r2SCAN+rVV10 shifted to the HSE06 gap gives AgZrCl₅ in No. 15 a direct-transition absorption onset at α = 1 × 10⁴ cm⁻¹ of 3.94 eV, a calculated excess of the optical onset over the energy gap of 0.23 eV, a direct-transition absorption onset at α = 10 × 10⁴ cm⁻¹ of 4.15 eV, an α_direct at λ = 589 nm of 0.00 per μm and a maximum theoretical PV efficiency for a 0.5-micrometer-thick absorber (direct absorption only) of 0.1 %.
r2SCAN+rVV10 shifted to the HSE06 gap gives CsAg₂Cl₃ in No. 71 a direct-transition absorption onset at α = 1 × 10⁴ cm⁻¹ of 3.80 eV, a calculated excess of the optical onset over the energy gap of 0.78 eV, a direct-transition absorption onset at α = 10 × 10⁴ cm⁻¹ of 5.13 eV, an α_direct at λ = 589 nm of 0.00 per μm and a maximum theoretical PV efficiency for a 0.5-micrometer-thick absorber (direct absorption only) of 0.2 %.
r2SCAN shifted to the HSE06 gap gives Rb₃Sm(BO₃)₂ in No. 164 (remark: 4f levels left out) a direct-transition absorption onset at α = 1 × 10⁴ cm⁻¹ of 5.49 eV, a calculated excess of the optical onset over the energy gap of 1.11 eV, a direct-transition absorption onset at α = 10 × 10⁴ cm⁻¹ of 6.79 eV, an α_direct at λ = 589 nm of 0.00 per μm and a maximum theoretical PV efficiency for a 0.5-micrometer-thick absorber (direct absorption only) of 0.0 %.
r2SCAN+U shifted to the HSE06 gap gives SrCo(SO₄)₂ in No. 148 a direct-transition absorption onset at α = 1 × 10⁴ cm⁻¹ of 5.93 eV, a calculated excess of the optical onset over the energy gap of 0.88 eV, a direct-transition absorption onset at α = 10 × 10⁴ cm⁻¹ of 6.10 eV, an α_direct at λ = 589 nm of 0.00 per μm and a maximum theoretical PV efficiency for a 0.5-micrometer-thick absorber (direct absorption only) of 0.0 %.